A neutral Ag-on-Sc antisite (8-fold site) in Sc4PdAg3 (P4/mmm) (32-atom cell) was studied in MS-B86bl, where its density of states within about 0.4 eV of the Fermi energy equals 0.748 states/eV per atom.